First-principles data

With rev-vdW-DF2, we obtain for CH3CHCH(ads) → CH2CHCH(ads) + H(ads) on Si-terminated C54-phase TiSi2(111) a C-H distance in the transition state (breaking bond) of 1.64 Å, a magnitude of the transition state's imaginary frequency (rigid slab) of 870 cm-1, a net Bader charge on the adsorbate in the transition state of -1.32 e and a zero-point correction to the forward barrier of -0.12 eV. With HSE06 (relaxed in HSE06), we obtain for an O vacancy occupied by two H in amorphous In-Zn oxide with In:Zn = 2:1 (remark: a learned potential made the glass; not checked against measurements; in r2SCAN it would probably ionise first at some sites) a standard deviation over sites of the lowest single-hop barrier (charge 0, H moves among the metals) of 0.50 eV. Calculations on the reaction N-H* + SiH2(NHtBu)2 → N-SiH(NHtBu)2* + H2 (first ligand exchange) on β-Si3N4(0001) with 6.0 NH2 and 6.0 NH per nm² (1.50 nm² cell) with r2SCAN+rVV10 (remark: not checked against measurements) yield an adsorption energy before reaction (negative if bound) of -0.62 eV, a reaction energy (from the separated reactants to the separated products) of -1.11 eV, a reaction energy (from the separated reactants to the adsorbed products, before desorption) of -1.18 eV and a desorption energy of the gaseous product of 0.07 eV. Calculations on the reaction O-H* + Ru(dmpd)2 → O-Ru(dmpd)* + Hdmpd (Ru(dmpd)2 = bis(2,4-dimethylpentadienyl)ruthenium) on amorphous TiO2 with 4.1 OH per nm² (1.46 nm² cell) with rev-vdW-DF2//r2SCAN+rVV10 (remark: r2SCAN+rVV10 missed its lab check on barriers; one patch of a glass that a learned potential made) yield an activation barrier (from the adsorbed state) of 0.66 eV and a transition-state energy (relative to the separated reactants) of -0.45 eV. With RPBE on rescaled rev-vdW-DF2 geometries, we obtain for C in place of one Rh atom 0.7 Å below the stepped Rh(211) surface (C relaxes off the site) (remark: the same calculation in rev-vdW-DF2 missed its lab check on pure metals; metastable, as a structure with a displaced host atom lies lower) a substitution energy (C taken from gaseous CH4 minus 2 H2, Rh returned to solid Rh) of 2.64 eV and a segregation energy (from the like site 4.5 Å deep, negative if this site is favored) of -0.91 eV. With r2SCAN+rVV10, we obtain for the etch step (*O)3SiH + H2O(g) → (*O)3Si(OH) + H2(g) (H2O replacing H) on α-cristobalite SiO2(101) slab terminated by 4.9 single Si–OH groups per nm² of surface (simulation box with 1.63 nm² in-plane area) a highest occupied level of the slab (before the step, relative to vacuum) of -8.08 eV, a lowest unoccupied level of the slab (before the step, relative to vacuum) of -1.38 eV and a change in the cell's outward dipole (at the transition state, from the surface before the step) of 0.02 e Å. Calculations on interstitial Li in zinc-blende ZnSe in F-43m (with the pure elements as reservoirs) with rev-vdW-DF2 with HSE06 band edges (remark: a lower state may be missing; not checked against measurements) yield a formation energy with Fermi level in mid gap of -0.90 eV and a most stable charge with Fermi level in mid gap of 1 e. Calculations on a C atom (in C6H14NSi; bonded to H, N and 2 C; one of 2 alike) of reacted SiH3(NiPr2) (split into C6H14NSi (on Ir) and 3 × H (on Ir)) on bare Ir(111) (coverage 0.98 per nm²) with r2SCAN on r2SCAN+rVV10 geometries (remark: other products may be lower; the hole is probably overscreened in this small cell; a charge-transfer final state, so the main line may lie higher) yield a Bader charge of C (with the core hole, counting its charge) of -0.70 e and an adsorbate's gain of Bader electrons with the core hole (which overstates the charge transfer) of 0.50. With RPBE, we obtain for Al2O3 in R-3c (corundum phase, (0001) biaxial tension, equal in-plane strains, relaxed along the plane normal) a mean in-plane true stress (at 0.8% biaxial strain) of 4.09 GPa, a mean in-plane true stress (at 2% biaxial strain) of 9.83 GPa, a mean in-plane true stress (at 4% biaxial strain) of 18.4 GPa, a mean in-plane true stress (at 6% biaxial strain) of 25.6 GPa, a mean in-plane true stress (at 8% biaxial strain) of 31.7 GPa and a mean in-plane true stress (at 10% biaxial strain) of 36.8 GPa. With HSE06 on r2SCAN geometries, we obtain for an O atom (bonded to 1 In and 2 Zn; 2.65 Å from the defect) at an O vacancy (charge +2; the missing O was bonded to 2 In and 2 Zn; nearest metals In at 2.2 Å, Zn at 2.2 Å, Zn at 2.2 Å, In at 2.3 Å and Zn at 3.6 Å) in a-InGaZnO (In:Ga:Zn = 5:1:6) (remark: such values missed their lab check; a learned potential made the glass; includes a lasting rearrangement of the glass) a quadrupole coupling C_Q of ¹⁷O of 4.58 MHz. Calculations on isolated Ir atom on defective free-standing ML 1T-TiS2 (one V_S, upper S sublayer) with rev-vdW-DF2 on r2SCAN+rVV10 geometries (remark: the same calculation in r2SCAN+rVV10 missed its lab check) yield a binding energy (at its deepest site, against the free atom, positive if bound) of 6.27 eV, an energy relative to the free atom (at the transition state for passing through) of -4.66 eV, an energy relative to an adatom on the pristine sheet (at its deepest site) of -0.48 eV and an energy relative to an adatom on the pristine sheet (at the transition state for passing through) of 1.14 eV. With ωB97X-D3(BJ), we obtain for the gas-phase ligand exchange Pt(CH3)2(cod) + AlCl3 → Pt(CH3)(cod)Cl + Al(CH3)Cl2 (cod: 1,5-cyclooctadiene) a reaction entropy at 298 K and 1 bar of 23.3 J/(mol K) and a zero-point contribution to the reaction enthalpy of -1.2 kJ/mol.